DFT results

RPBE//rev-vdW-DF2 run on Si3H8* → SiH3SiH2* + SiH3* on tetragonal WSi2(112) (Si-terminated) with 14.5 F/nm² preadsorbed, 1.24 nm² cell (remark: the layer has a lower arrangement that the search missed; the surface itself rearranges; counts from the reactant's rearranged layer; may include a further rebuilding of the surface; a lower path may have been missed; only an estimate, as no saddle converged) finished: apparent activation energy relative to the gas-phase reactant = 3.97 eV
r²SCAN+rVV10 run on isolated slab with 6 metal-atom layers built from bulk P42/nmc ZrO2 in the (101) orientation, indexed on a 3.6 × 3.6 × 5.2 Å cell, with 2 H2O taken up on each face, doped with 1 La for Zr and 1 interstitial H per 45 Å² cell, dopants in the outermost cation layer (remark: this method missed its lab check; includes a lasting rearrangement of the host) finished: segregation energy E_seg relative to the centre of the film (negative if favourable) = -1.773 eV per La
r²SCAN run on amorphous multicomponent oxide with In, Ga and Zn cations in a mole ratio of 5:1:3, O atom (bonded to 1 In, 1 Ga and 1 Zn; 3.88 Å from the defect) at interstitial H (charge +1; as a hydroxyl; nearest metals Zn at 2.6 Å, In at 2.6 Å, In at 2.7 Å, In at 2.7 Å and In at 2.8 Å) (remark: such values missed their lab check; a learned potential made the glass) finished: ¹⁷O NMR quadrupolar coupling parameter C_Q = 4.47 MHz, quadrupolar asymmetry parameter ηQ = 0.39
r²SCAN with a full core hole run on amorphous InGaZnO4 of low density (5.53 g/cm³), O atom (neighbours Ga at 2.00 Å (which has 5 O), In at 2.11 Å (4 O), Zn at 2.14 Å (4 O), In at 2.26 Å (5 O); 2.76 Å from the defect) at an O vacancy (charge +2; the missing O was bonded to 2 In, 1 Ga and 1 Zn; nearest metals Ga at 2.0 Å, Zn at 2.0 Å, In at 2.2 Å, In at 2.7 Å and In at 2.8 Å) (remark: such values missed their lab check; a learned potential made the glass) finished: change in oxygen K-edge X-ray absorption onset energy from that of the same atom without the defect = 0.25 eV, ΔE_centroid (O K-edge XAS, relative to the same atom without the defect) = -0.15 eV
harmonic transition-state theory on RPBE//rev-vdW-DF2 run on reaction Co(iPr-dad)2* → Co(iPr-dad)* + iPr-dad* on Co/Si-terminated CoSi(100) precovered with 15.4 Si per nm², 1.56 nm² cell, iPr-dad: 1,4-diisopropyl-1,4-diazabutadiene (remark: the surface itself rearranges; the layer rearranges into a higher form than its reference, and a lower one may exist; an adsorbed state may be short-lived; the barrier may be far too high, as the path may not begin at the reactant's lowest pose; the layer is metastable; only an estimate, as no saddle converged) finished: log10 of the site-normalized backward rate constant in s⁻¹ at unit coverages, 300 °C = -20.4
r²SCAN+rVV10 on r²SCAN geometries run on TiN (Fm-3m), cleavage through a sheet of B on N sites in the (100) plane, 2.79 B per nm² or 1 per 4 primitive cells of the plane, neutral cell, cut between atomic planes 2.12 Å apart, with Ti and N outermost on both sides (remark: not checked against measurements) finished: change in relaxed ideal work of fracture per B atom (energy at the new surface minus that in the bulk, negative if embrittling) = -0.06 eV, relative change in relaxed W_sep vs. the pure crystal = -0.8 %, ideal work of separation to form two relaxed surfaces = 3.55 J m-2
optB88-vdW on rev-vdW-DF2 geometries run on pristine Ni(111), ordered monolayer of the sulfonic acid C4H10O3S (R-SO3H → RSO3* + ½ H2, R = butyl), 4.81 molecules per nm², 1 per cell (remark: not checked against measurements; uncertain by about 0.2 μB) finished: ΔM_spin of the FM slab upon adsorption = 0.2 μB per molecule
GGA-PBEsol run on Cu (copper) (Fm-3m), randomly distributed Ar_Cu substitutional defects, 5.8 per 100 lattice sites (remark: the lattice partly rebuilt itself on relaxing; a cell changed shape, which a film might not allow) finished: r.m.s. atomic displacement √⟨u²⟩ relative to the lattice sites = 1.14 Å, max. principal strain vs. ideal crystal of equal volume, any cell, ±2 % points = 12.1 %
r²SCAN+rVV10 run on unmodified β-Ga2O3(010) surface, ligand transfer O* + NbF5 → O-NbF4* + F*, which hands F to a top Ga atom (originally bonded to 3 O), 1.37 nm² cell (remark: not checked against measurements; a higher saddle may lie on the way; includes a rearrangement of the surface; the saddle may be that of another motion; the surface is metastable, as it has a lower form) finished: energy barrier for the back reaction = 0.97 eV
r²SCAN run on RuSi (ruthenium monosilicide) (Pm-3m), Re diffusing by the vacancy mechanism, on Ru's site, paired with a vacancy of Ru finished: q_Bader(Re) at the transition state = -0.85 e, magnetic moment of Re at the transition state = 0 Bohr magnetons, saddle-point relaxation volume = 3.1 Å^3, shortest Re–Si separation in the transition-state geometry = 2.34 Å
transition-state theory on rev-vdW-DF2//r²SCAN+rVV10 run on hydrogen-covered germanium (001) 2×1 surface, reaction SiHCl3(g) + H* → SiHCl2* + HCl(g) (exchange with a surface group; the molecule's Si atom gives one of its own H atoms to the leaving group, and takes the surface's) at a surface Sn atom next to Ge, 2.56 nm² cell (remark: not checked against measurements) finished: log10(rate/s⁻¹) per free site from the gas at 1 Torr, 300 °C = -9.0, log10(rate/s⁻¹) per free site from the gas at 1 Torr, 400 °C = -7.3, log10(rate/s⁻¹) per free site from the gas at 1 Torr, 500 °C = -6.0, log10[k(300 °C)/s⁻¹], starting from an intermediate = -0.8, log10[k(400 °C)/s⁻¹], starting from an intermediate = 1.2, log10[k(500 °C)/s⁻¹], starting from an intermediate = 2.7
optB86b-vdW run on AbC AcB-stacked SnSSe on SnSe2, with SnSSe ordered Se-Sn-S from the bottom, sites lettered from the bottom, anions in capitals, strained to a common lattice (remark: not checked against measurements) finished: calculated band gap = 0.61 eV
r²SCAN run on an SnS-type monolayer of PbGeSSe (Ge and Se above, Pb and S below), in a form with the polar displacement turned along the zigzag axis, on the polar form's lattice (remark: not checked against measurements) finished: energy relative to the polar phase = 122.06 meV per 4-atom cell
HSE run on gallium on the silicon site near the interface of Si3N4 on polar-face GaN, 4.0 Å into the amorphous Si3N4 from interface 1, the Ga face, (0001), of GaN against Si3N4, at a site bonded to 4 N (remark: one site in one model; shallow levels aren't counted; its rebonding leaves an atom further out short of a bond) finished: lowest-energy charge state with the Fermi level at the GaN valence band edge = 1 e, equilibrium charge state with EF at the conduction band edge of GaN = -1 e
r²SCAN run on single hydrogen atom at an oxygen vacancy site in amorphous In-Ga-Zn oxide, cation ratio In:Ga:Zn = 10:1:1, charge -1, with H bonded to In at 1.74 Å, and 2.71 Å from the nearest O (remark: a learned potential made the glass; this method's wavenumbers just missed their lab check) finished: largest harmonic wavenumber of the hydrogen vibrations = 1722 cm^-1, QB(H) = -0.36 e
HSE run on β-Si3N4 (P63/m), Ag on Si's site, charge +1, spin 2, about Cs symmetry, nucleus: Si with 4 N at 1.71 to 1.76 Å, 1.76 Å from the atom with the most spin, the lower in axial coupling's size of 2 such (remark: the ground state is unsure; the isotropic part lacks core polarization) finished: smallest-magnitude principal value of the ²⁹Si hyperfine tensor = 6.97 MHz, ²⁹Si hyperfine parameter A2 (principal values ordered by magnitude) = 7.40 MHz, largest-magnitude principal value of the ²⁹Si hyperfine tensor = 7.77 MHz
r²SCAN with semicore states run on amorphous In-Ga oxide (In:Ga = 3:1), In atom (bonded to 6 O at 2.07 to 2.49 Å), defect-free, quenched sample 8 (remark: such values missed their lab check, which had only other elements; a learned potential made the glass; the sign means little, as η is near 1) finished: C_Q (e²qQ/h) of ¹¹⁵In = -246 MHz
r²SCAN run on monoclinic hafnium oxide (P21/c), Ta–Sn complex (Ta(Hf)–Sn(Hf)), net spin 0 μB at charge -1 and 1 μB at charge -2, in a metastable form at charge -1 (remark: from an extrapolated curve; such values missed their lab check) finished: E_rel (q = -2, from the q = -1 geometry) = 0.71 eV, Huang–Rhys factor S for relaxation in charge state -2 from the geometry of charge state -1 = 15
r²SCAN ΔSCF run on amorphous In-Ga mixed oxide with a molar In-to-Ga ratio of 1:5, Ga atom (neighbours O at 1.90, 1.91, 1.92, 1.93 and 1.96 Å; nearest metal Ga at 2.89 Å), defect-free, quenched sample 8 (remark: not checked against measurements; a learned potential made the glass) finished: Ga 2p core-level shift (CLS) from the mean Ga binding energy in the pristine film = -0.24 eV
transition-state theory on r²SCAN+rVV10 run on amorphous SiO2 (densified), reaction Si-O + H2 → Si-H + H-O of one molecule with one Si-O bond, at one 1.62 Å bond picked as typical, with the attacked Si bonded to 4 O, and the leaving O to 2 Si at an angle of 137° to the bond (remark: not checked against measurements; the glass is a bond-switching model; may be several orders of magnitude too high; no tunnelling or back reaction) finished: log₁₀ of the elementary-step rate constant in s⁻¹ once the molecule has reached the bond, at 25 °C = -27.3, decadic logarithm of the rate in s⁻¹, normalised per bond, with the dissolved molecules in equilibrium with 1 bar of gas at 25 °C = -41.0
ωB97M-V/C-PCM//B3LYP-D4 run on the aqueous cleavage of the Ti-O bond of TiF3-OTi(OH)3 (a cluster model of TiO2) by H3PO4, 3 further explicit waters, etchant at 1 mol/L, a path on which the metal first binds the new group (remark: this method missed its lab check; the metal has fewer neighbors than in many solids, so may react far more easily than its film; the metal may hold too few waters; ωB97M-V's barriers on metals are below measured ones; forms with a further bridge, which can be much lower, were left out) finished: free energy of activation ΔG_act (25 °C, max. rise from reactants or any prior minimum) = 52.3 kJ/mol, lg(k/s⁻¹) per bond from Eyring theory at 25 °C and c(etchant) = 1 mol/L = 3.6
r²SCAN+rVV10//rev-vdW-DF2 run on sublimation In2(C4H7O3)2(Me)4(s) → In2(C4H7O3)2(Me)4(g) (C4H7O3 has SMILES COC(=O)C(C)[O-]), molecular crystal, space group P1, 1 formula unit per primitive cell (remark: the same calculation in rev-vdW-DF2 missed its lab check on differences between like compounds) finished: sublimation energy at 0 K without ZPE = 132.2 kJ/mol, Δ_subH at 298 K = 127.6 kJ/mol
TASK run on O interstitial near where Al2SiO5 meets the (0001) face of GaN, 4.6 Å into the amorphous Al2SiO5 from interface 2, the N face, (000-1), of GaN against Al2SiO5, bonded to 2 Al + 1 O at charge 0, bonded to 2 Al at charge -2 (remark: one site in one model; includes a wider rearrangement of the stack; the defect moves or rebonds away from this site; its depth differs with its charge; the same calculation in HSE06 missed its lab check) finished: effective electron correlation energy, U_eff, of the defect in charge state -1 = -0.39 eV
LDA run on CaTiO3 (perovskite, 8 f.u.) with 1 Mg-for-Ti and 1 W-for-Ti substitutions, lowest arrangement found, stress-free, space group P1, pseudocubic axes a ≤ b ≤ c, single domain at 0 K and fixed strain (remark: the same calculation in r2SCAN+rVV10 missed its lab check; functionals disagree over twofold along one direction; the cell is polar, so this may be a frozen ferroelectric's response; r2SCAN+rVV10 overestimates undoped CaTiO3's permittivity) finished: lowest principal value of the static dielectric constant κ = 105, second-largest principal static dielectric constant = 139, static relative permittivity εr (maximum principal value) = 148
r²SCAN+rVV10 run on lone F atom on freestanding monolayer h-BN hosting a 21.8° tilt boundary of 5–7 rings with homonuclear B–B bonds, the relaxed defect's two sides differ, and one is called the upper, at the transition state for passing through (remark: bonds of the sheet break open) finished: frozen-sheet ν̃_harm of the highest guest mode = 889 cm^-1, 2nd highest harmonic wavenumber of the guest with the sheet frozen = 550 cm^-1, 3rd highest harmonic frequency of the guest with the sheet frozen, imaginary given as negative = -193 cm^-1
harmonic transition-state theory on optB88-vdW//rev-vdW-DF2 run on the reaction MoCp(CO)* → Mo(Cp)* + CO* on Mo(111) (remark: the same calculation in rev-vdW-DF2 missed its lab check on barriers; an adsorbate's ring lies on the surface, and has nearly left its metal) finished: log10(kf/s⁻¹) at 200 °C = 11.8, log10(kf/s⁻¹) at 300 °C = 12.1, log10(kf/s⁻¹) at 400 °C = 12.2
DD-RSH-CAM run on ordered PbZr0.5Ti0.5O3 (R3m), interstitial Li atom (Li(i)) (remark: this charge state isn't settled) finished: Li–O nearest-neighbour bond length for charge +1 = 1.97 Å, Li–O nearest-neighbour bond length for charge 0 = 1.96 Å
HSE run on corundum (alumina), Ga–C complex (Ga(Al)–C(Al)), charge +3, spin 1, about C1 symmetry, nucleus: O with 3 Al at 1.84 to 2.03 Å, 2.81 Å from the atom with the most spin finished: ¹⁷O isotropic hyperfine coupling constant = -25.0 MHz, ¹⁷O anisotropic HFCC A_aniso (A∥ = A_iso + 2A_aniso) = -56.3 MHz, ¹⁷O CQ = -11.5 MHz, electric field gradient asymmetry parameter = 0.26, Voronoi atomic spin population ρ = 0.715 electrons, s contribution to the site's PAW-sphere spin magnetisation = 0.011 electrons
optB88-vdW//rev-vdW-DF2 run on dissociation of adsorbed HI into H and I on the mixed Mo/Si-terminated (110) surface of tetragonal MoSi2 (remark: the same calculation in rev-vdW-DF2 missed its lab check) finished: Ea from the adsorbed reactant = 0.13 eV, apparent activation energy relative to the gas-phase reactant = -0.68 eV
PBEsol at r²SCAN's lattice run on zinc blende gallium arsenide, H–Zn complex (H(i)–Zn(Ga)), charge 0, C3v symmetry, local vibrational mode: the highest of 2, mainly a stretch of As-H (remark: rough, as the stretch pulls hard on its neighbours) finished: harmonic vibrational frequency (64-site supercell, single k-point) = 2085 cm^-1
HISS run on H interstitial in amorphous In-Sn-O (In:Sn = 9:1) (remark: a learned potential made the glass; not checked against measurements; in r2SCAN it would probably ionise first at some sites; a larger cell would probably lower r2SCAN's barrier at some sites) finished: standard deviation over sites of the lowest single-hop migration barrier for H moving between metal atoms, charge state -1 = 0.32 eV
r²SCAN-D4/SMD//B3LYP-D4 run on attack of H3PO4(aq) that breaks the Si–N bond of SiF3-NHSiH3 (a cluster representing silicon nitride), no further explicit waters, etchant at 1 mol/L, associative path (remark: this method missed its lab check) finished: Gibbs free energy of the reactant complex relative to the separated reactants at 25 °C = 19.9 kJ/mol, relative Gibbs energy of intermediate 1 (adduct, 25 °C, separated reactants = 0) = 17.1 kJ/mol, ΔG of TS2 vs. separated reactants (H transfer, 25 °C) = 20.3 kJ/mol, relative Gibbs energy of the adduct INT2 (25 °C, separated reactants as zero) = -15.9 kJ/mol, TS3 free energy vs. free reactants (H transfer with Si-N bond rupture, 25 °C) = 18.5 kJ/mol, Gibbs free energy of the product complex relative to the separated reactants at 25 °C = -30.7 kJ/mol